* Ga3 La1 Sc1 (Cmcm): DFT-r2SCAN CIELAB lightness L* 74, a* value 2, CIELAB yellow-blue coordinate b* 1, CIELAB chroma C* 3
* Ca2 Co1 O4 (Immm): r2SCAN+U CIELAB lightness L* 57, a* value -1, CIELAB yellow-blue coordinate b* 6, CIELAB chroma C* 6
* Ni2 Sc2 Sn1 (P4/mbm): DFT-r2SCAN CIELAB lightness L* 78, a* value 2, CIELAB yellow-blue coordinate b* 0.00, CIELAB chroma C* 2
* Au1 Rh1 Y2 (P4/mmm): DFT-r2SCAN CIELAB lightness L* 71, a* value -1, CIELAB yellow-blue coordinate b* 9, CIELAB chroma C* 9
* Ga2 Sr1 Zn6 (P4/mmm): DFT-r2SCAN CIELAB lightness L* 86, a* value -2, CIELAB yellow-blue coordinate b* -2, CIELAB chroma C* 3
* NiAlSn (F-43m): DFT-r2SCAN CIELAB lightness L* 69, a* value -1, CIELAB yellow-blue coordinate b* -22, CIELAB chroma C* 22
* Cr4 La1 N4 (I4/m): DFT-r2SCAN CIELAB lightness L* 73, a* value 0.00, CIELAB yellow-blue coordinate b* 6, CIELAB chroma C* 6
* MoRhPd2 (R3m): DFT-r2SCAN CIELAB lightness L* 87, a* value 0.00, CIELAB yellow-blue coordinate b* 0.00, CIELAB chroma C* 0.00
* Al6 Ba1 Rh1 (P4/mmm): DFT-r2SCAN CIELAB lightness L* 76, a* value 4, CIELAB yellow-blue coordinate b* -1, CIELAB chroma C* 4
* Ba1 Ru1 Zn3 (Imma): DFT-r2SCAN CIELAB lightness L* 71, a* value 6, CIELAB yellow-blue coordinate b* 10, CIELAB chroma C* 12
* SrAu2In2 (Pnma): DFT-r2SCAN CIELAB lightness L* 84, a* value 0.00, CIELAB yellow-blue coordinate b* 14, CIELAB chroma C* 14
* Ir2 Tm1 (Fd-3m): DFT-r2SCAN CIELAB lightness L* 85, a* value 1, CIELAB yellow-blue coordinate b* 0.00, CIELAB chroma C* 1
* Ge1 Li1 Ni3 (Cmcm): DFT-r2SCAN CIELAB lightness L* 81, a* value -1, CIELAB yellow-blue coordinate b* 7, CIELAB chroma C* 7
* In4 Rh3 Ru1 (P4/mmm): DFT-r2SCAN CIELAB lightness L* 75, a* value 1, CIELAB yellow-blue coordinate b* 1, CIELAB chroma C* 1
* Ag1 Au4 Ca3 (P4/mmm): DFT-r2SCAN CIELAB lightness L* 83, a* value 1, CIELAB yellow-blue coordinate b* 3, CIELAB chroma C* 3
* Cu2 Na2 Se4 Zr1 (C2/m): DFT-r2SCAN CIELAB lightness L* 64, a* value 2, CIELAB yellow-blue coordinate b* 9, CIELAB chroma C* 9
* Al7 Ni5 Sc1 (Imm2): DFT-r2SCAN CIELAB lightness L* 76, a* value 0.00, CIELAB yellow-blue coordinate b* 0.00, CIELAB chroma C* 0.00
* As1 Hf1 S1 (Immm): DFT-r2SCAN CIELAB lightness L* 72, a* value -2, CIELAB yellow-blue coordinate b* 1, CIELAB chroma C* 3
* Al2 Rh1 Ru1 (Fm-3m): DFT-r2SCAN CIELAB lightness L* 68, a* value -1, CIELAB yellow-blue coordinate b* -1, CIELAB chroma C* 2
* Ag9Ga2Sn (P4/mmm): DFT-r2SCAN CIELAB lightness L* 93, a* value -3, CIELAB yellow-blue coordinate b* 22, CIELAB chroma C* 22
* B4 Ta2 Zr1 (Immm): DFT-r2SCAN CIELAB lightness L* 77, a* value 0.00, CIELAB yellow-blue coordinate b* 5, CIELAB chroma C* 5
* Y4Ru3In (P4/mmm): DFT-r2SCAN CIELAB lightness L* 73, a* value 5, CIELAB yellow-blue coordinate b* 3, CIELAB chroma C* 5
* Ca1 Mg5 Sn6 (Immm): DFT-r2SCAN CIELAB lightness L* 86, a* value 0.00, CIELAB yellow-blue coordinate b* 2, CIELAB chroma C* 2
* Pt2 Ru1 Sn4 (R-3m): DFT-r2SCAN CIELAB lightness L* 76, a* value 0.00, CIELAB yellow-blue coordinate b* -4, CIELAB chroma C* 4